Calculated properties

| formula | space group | theory | density of states within about 0.2 eV of the Fermi energy [states/eV per atom] | spin polarization ratio near the Fermi energy [%] | largest local magnetic moment (spin contribution) [Bohr magnetons] |
|---|---|---|---|---|---|
| NiMn | R-3m | HSE06 hybrid DFT | 0.335 | -29.26 | 4.046 |